Computed values

Calculations on Li on Zn's site next to Sn on Zn's site in wurtzite ZnO in P63mc (in its lowest form at each charge) with hybrid DFT (HSE06) (remark: not checked against measurements) yield a defect relaxation volume in charge state +1 at E_F = E_VBM of 7.5 Å^3, a defect relaxation volume in charge state +1 at E_F = E_CBM of 10.1 Å^3, a dE_f/dε_∥ ((001) biaxial strain, tension positive, charge state +1, E_F = E_VBM) of -155 meV/%, a strain derivative of the defect formation energy for uniaxial stress along [100] (tensile strain positive), charge state +1, E_F at the VBM, minimum over defect orientations of -44 meV/% and a max ∂E_form/∂ε for [100] uniaxial stress, tension positive, maximum taken over orientations, charge state q = +1, ε_F = VBM of -43 meV/%.
Calculations on the band of the bend of NH bonded to three Al (the 2nd highest in wavenumber of 4 such; one mode per cell) at the reacting site after the step N-H* + HfCl4 → N-HfCl3* + HCl on saturated AlN(10-10) with one Al–NH2 bond per topmost Al and one N–H bond per topmost N (0.9 nm² surface cell) with r2SCAN+rVV10 (remark: not checked against measurements; noisy force constants; the product may have lower forms) yield an infrared intensity per cell for polarization perpendicular to the surface of 2.6 km/mol.
With PBEsol ΔSCF on r2SCAN+rVV10 geometries, we obtain for an N atom (bonded to 2 H and N, and to Hf of the surface; donating an H bond to O) of intact adsorbed N2H4 on aminated monoclinic HfO2(001), with 3.8 bridging NH2 and 3.8 bridging OH per nm² (coverage 0.95 per nm²) (remark: its lab check passed, but had no case like this; the surface is metastable, as it has a lower form) a binding energy E_b of the nitrogen 1s level with respect to the vacuum level of the surface without adsorbates (calibrated to one measured line) of 405.33 eV.
With DFT (PBEsol), we obtain for adsorbed O* on the (100) facet of cubic titanium nitride (TiN) in Fm-3m, cubic (O bound to 1 terrace Ti midway between steps, O–O spacing 8.4 Å parallel to the steps, which run along [010] between 10.5 Å terraces on non-reconstructed vicinal (501)) a z − z(unrelaxed terrace) of 2.16 Å and a minimum O-Ti distance of 1.66 Å.
With HSE06 on r2SCAN geometries, we obtain for an O atom (bonded to 1 In and 3 Zn at 1.91 to 2.10 Å) in amorphous mixed oxide of indium, gallium and zinc in the atomic proportions 1:1:4 (pristine structure from quench run 6) (remark: such values missed their lab check; a learned potential made the glass) an electric quadrupole coupling constant C_Q of the O-17 nucleus of 3.67 MHz.
With DFT (r2SCAN), we obtain for an O atom (bonded to 2 In, 1 Ga and 1 Zn; 2.94 Å from the defect) at an O vacancy with one H 2.3 Å away (charge -1; as H on metal; the missing O was bonded to 3 In and 1 Ga; the metals nearest to the vacant site are In at 1.9 Å, In at 1.9 Å, Ga at 2.1 Å, In at 2.6 Å and Ga at 3.6 Å) in amorphous InGaZnO4 (remark: such values missed their lab check; a learned potential made the glass; it may ionize in a larger cell; metals trap two of the electrons, and in HSE06 such forms are almost never as stable as charge +1) an electric quadrupole coupling constant C_Q of the O-17 nucleus of 3.63 MHz and an electric field gradient asymmetry parameter of 0.84.
Calculations on an In atom (bonded to 6 O; 2.74 Å from the defect) at interstitial H (charge +1; as a hydroxyl; nearest metals In at 2.6 Å, In at 2.7 Å, In at 2.7 Å, In at 2.9 Å and In at 2.9 Å) in amorphous In2O3 with HSE06 on r2SCAN geometries (remark: such values missed their lab check, which had only other elements; a learned potential made the glass) yield a ¹¹⁵In NMR quadrupolar coupling parameter C_Q of -227 MHz.
Calculations on HF attack on a Ge(OH)3-OGe(OH)3 cluster representing GeO2 with Ge–O bond rupture in aqueous medium (plus 6 explicit H2O, etchant conc. 1 M, proceeding associatively) with ωB97M-V/SMD//B3LYP-D4 (remark: this method missed its lab check) yield a gas-phase electronic energy component of the Gibbs free energy of activation at 25 °C of -81.0 kJ/mol, a continuum solvation contribution to the Gibbs energy of activation at 25 °C of 18.9 kJ/mol, a ZPE correction to the activation free energy at 25 °C of 15.9 kJ/mol, a thermal enthalpy term ΔH‡_therm of the Gibbs energy of activation at 25 °C of -6.2 kJ/mol and an entropic contribution (−TΔS‡) to the Gibbs free energy of activation at 25 °C of 72.3 kJ/mol.
With rev-vdW-DF2, we obtain for the reaction Ni(CH2CHCH2)(Cp)* → Ni(CH2CHCH2)* + (Cp)* on Ni/Si-terminated NiSi(111) precovered with 2.6 H per nm² (supercell area of 1.16 nm²) (remark: this method missed its lab check on clean surfaces' barriers; the barrier may be too high, as the path starts above the reactants' lowest state; the layer rearranges into a higher form than its reference, and a lower one may exist; DFT didn't follow the whole path) an E_TS − E(gas-phase reactant) of -0.65 eV.
With r2SCAN with half a core hole, we obtain for an O atom (of a hydroxyl; neighbours Zn at 2.03 Å (which has 4 O), In at 2.22 Å (5 O), Ga at 2.27 Å (5 O); H at 0.975 Å; 0.98 Å from the defect) at interstitial H (charge +1; as a hydroxyl; nearest metals Zn at 2.2 Å, Zn at 2.4 Å, In at 2.6 Å, Zn at 2.6 Å and Ga at 2.9 Å) in amorphous mixed oxide of indium, gallium and zinc in the atomic proportions 1:3:2 (spectral broadening 1 eV, measured ZnO peak used as the energy calibration standard) (remark: not checked against measurements; a learned potential made the glass) an O K-edge XANES peak height (absolute cross section, peak 1 of 3) of 0.82 Mb, a σ_abs at O K-edge peak 2 of 3 of 1.47 Mb and an O K-edge absorption cross section at the 3rd of 3 peaks of 0.51 Mb.
Calculations on the gas-phase protonolysis TS for AlHCl2 + H2 → AlH2Cl + HCl (via the spin-singlet route) with ωB97X-D3(BJ) yield a length of the developing hydrogen–chlorine bond of 1.41 Å and a BO_Mayer(H–Cl) of the forming bond of 0.64.
Calculations on Nb_Ga in zincblende gallium phosphide in F-43m, cubic (charge-state-specific ground-state geometry) with DD-r2SCAN (remark: the spin is unsure; not checked against measurements) yield a defect relaxation volume in charge state -1 at E_F = E_VBM of 6.7 Å^3, a defect relaxation volume in charge state -1 at E_F = E_CBM of 9.5 Å^3, a lowest (most negative or least positive) strain derivative of the formation energy among defect orientations, (001) biaxial tension, charge state -1, Fermi level at the valence band maximum of -59 meV/%, a (dE_f/dε_∥)_max over orientations, (001) biaxial strain, tension positive, q = -1, E_F = E_VBM of -12 meV/%, a strain derivative of the defect formation energy for uniaxial stress along [110] (tensile strain positive), charge state -1, E_F at the VBM, minimum over defect orientations of -29 meV/% and a max ∂E_form/∂ε for [110] uniaxial stress, tension positive, maximum taken over orientations, charge state q = -1, ε_F = VBM of -6 meV/%.
With binary-encounter-Bethe (BEB) theory on G0W0 levels//ωB97X-D3(BJ), we obtain for gaseous CoH2F (name: fluorodihydridocobalt) (remark: not checked against measurements; a ground state's spin is unsure; a species has a lower, rearranged form) a peak value of the total electron ionisation cross-section Q_ion of 6.17 Å² and an electron impact energy at maximum σ_ion of 109 eV.
With r2SCAN ΔSCF on HSE06 geometries, we obtain for an O atom (bonded to 1 Ga at 1.91 Å, 2 Zn at 2.02 to 2.16 Å and 1 Sn at 2.15 Å; bonded to the added Sn; 1.7 Å into the amorphous InGaZnO4 from the interface) at Sn on Ga's site (charge +1; 3.3 Å into the amorphous InGaZnO4 from the interface) in a stack of a-HfO2/a-InGaZnO4 stack (remark: atoms' shifts narrowly missed their lab check; one small model of the interface; includes a wider rearrangement of the stack) a ΔBE(O 1s) vs. the interior mean of defect-free amorphous InGaZnO4 of 0.35 eV.
Calculations on a free-standing 1.28 nm diameter [110] nanowire of Al3Hf in I4/mmm (D022 structure, 42 atoms per repeat, as Al31Hf11) with PBEsol + non-self-consistent spin-orbit coupling on rescaled r2SCAN geometries yield a density of states at the Fermi level of 0.580 states/(eV atom).
With r2SCAN+rVV10, we obtain for polar o-Hf0.5Zr0.5O2 co-doped with cation-site La (6.25%) and anion-site Cl (3.12%) (zero stress, one Hf15Zr15La2O62Cl2 SQS supercell, coherent switching, oxygen moving across the cation planes, Pbcm pathway) (remark: not checked against measurements) a ferroelectric switching energy barrier of 105.6 meV per formula unit, an energy of the switched state relative to the initial state, with the dopant sites unchanged of 10.7 meV per formula unit and a ½ΔP on switching, c-axis component of 59.1 μC/cm2.